Computed values

According to the study of adsorption in HSE06+D4 (starting from r2SCAN's structures), a (0001)-oriented surface of Mg$_{4}$Ti$_{3}$N$_{6}$ (R$\bar{3}$m, rhombohedral) has a chlorine adsorption energy E$_{ads}$ at the HSE06-D4 level of -2.21 eV, an adsorption energy E$_{ads}$ of OH calculated using HSE06 with the D4 dispersion correction of -2.21 eV and a chlorine adsorption energy minus OH adsorption energy from HSE06 with the D4 dispersion correction of 0.00 eV.
At the the study of adsorption in HSE06+D4 (starting from r2SCAN's structures) level, the (010) surface of NaLi3Mg6W10N20 (Pmm2) shows a chlorine adsorption energy E$_{ads}$ at the HSE06-D4 level of -1.39 eV.
At the the study of adsorption in HSE06+D4 (starting from r2SCAN's structures) level, a (010)-oriented surface of Ni$_{2}$SiP (Pbca, orthorhombic) shows a chlorine adsorption energy E$_{ads}$ at the HSE06-D4 level of -0.77 eV, an adsorption energy E$_{ads}$ of OH calculated using HSE06 with the D4 dispersion correction of -0.67 eV and a chlorine adsorption energy minus OH adsorption energy from HSE06 with the D4 dispersion correction of -0.10 eV.